## Pb2SbAt (R-3m)
r2SCAN+rVV10 results
distance between the nearest lead and antimony atoms: 3.13 angstrom
distance between the nearest lead and astatine atoms: 3.53 angstrom

## PdYbO3 (Cmcm)
DFT-r2SCAN results
distance between the nearest palladium and oxygen atoms: 1.98 angstrom
distance between the nearest ytterbium and oxygen atoms: 2.26 angstrom

## NpOCl2 (Immm)
r2SCAN+rVV10 results
distance between the nearest neptunium and oxygen atoms: 2.06 angstrom
distance between the nearest neptunium and chlorine atoms: 2.74 angstrom

## CaRaCl4 (P2/c)
r2SCAN+rVV10 results
distance between the nearest calcium and chlorine atoms: 2.66 angstrom
distance between the nearest radium and chlorine atoms: 3.15 angstrom